Simulation summary

| Formula | Case | Functional | Remark | Result |
|---|---|---|---|---|
| gas-phase reaction SnEt4 → SnEt3 + Et | - | CCSD(T)//PBE0-D3(BJ) | - | bond dissociation enthalpy (BDE) at 298 K 274.8 kJ/mol |
| gas-phase reaction B(iBu)3 → B(iBu)2 + iBu | - | PBE0-D3(BJ) | - | reactant B-C distance to the leaving group 1.576 Å; sum of Wiberg-Mayer bond orders to the leaving ligand 1.01; k$_{rel}$ (relaxed force constant) of the bond undergoing dissociation 345 N/m; net Bader charge on the leaving group in the reactant -0.66 e; electronic bond dissociation energy without fragment relaxation 472 kJ/mol |
| maldonite (Au$_2$Bi) | r2SCAN structure | r2SCAN + SOC | - | v$_F$ (Fermi-surface average) 7.69 ×10⁵ m/s |
| free-standing (010) slab of polar orthorhombic (Pca21) ZrO$_2$ with 6 cation layers | polar axis c, with 3 H2O taken up on each face per 27 Å² cell | PBEsol on r2SCAN+rVV10 geometries | not checked against measurements; some molecules are loosely bound and turn easily; sensitive to the arrangement of H | absolute value of the vacuum-level discontinuity across the film 0.01 eV |
| surface reaction HCHO_ads → HCO_ads + H_ads on single-crystal Ru(0001) | - | harmonic transition-state theory on optB88-vdW//rev-vdW-DF2 | the same calculation in rev-vdW-DF2 missed its lab check on barriers | log10(k$_f$/s⁻¹) at 200 °C 12.5; log10(k$_f$/s⁻¹) at 300 °C 12.7; log10(k$_f$/s⁻¹) at 400 °C 12.8; base-10 logarithm of the per-site reverse rate constant in s⁻¹ at 300 °C and unit coverages 8.5; log10 γ at 300 °C, γ = reaction probability per gas-surface collision 0.0 |
| InGaZnO$_4$ (amorphous, low density, 5.53 g/cm³) | Ga atom (neighbours O at 1.81, 1.81 and 1.87 Å; H at 1.66 Å; nearest metal Zn at 3.03 Å; 1.66 Å from the defect) at an O vacancy holding one H (charge +1; as H on metal; the missing O was bonded to 2 In and 1 Ga; nearest metals Ga at 2.0 Å, In at 2.1 Å, In at 2.7 Å, Ga at 3.0 Å and Zn at 3.3 Å) | LAK ΔSCF on r2SCAN geometries | not checked against measurements; a learned potential made the glass; without the cell's charged background, about 0.2 eV higher per unit of positive charge | core-electron binding energy shift ΔCEBE of Ga 2p from the Ga mean in the defect-free film 0.15 eV |
| diamond (carbon) | Al substitutional (AlC), charge +1, spin 1, about C3v symmetry, nucleus: C with 4 C at 1.54 to 1.56 Å, 2.53 Å from the atom with the most spin, mean of 3 alike | HSE06 | probably depends on the cell's size | isotropic ¹³C hyperfine coupling constant 0.89 MHz; anisotropic ¹³C HFC A$_{aniso}$ (A∥ = A$_{iso}$ + 2A_aniso) 0.65 MHz; net spin within the atom's Voronoi cell 0.009 electrons; PAW-sphere p spin population of the atom 0.007 electrons |
| adsorbed BBr on W(110) | - | rev-vdW-DF2 | - | net atoms-in-molecules (AIM) charge of the adsorbate -0.67 e; work function shift on adsorption at 1 adsorbate per 1.14 nm² 0.23 eV; highest-frequency harmonic mode of the adsorbate 737 cm-1 |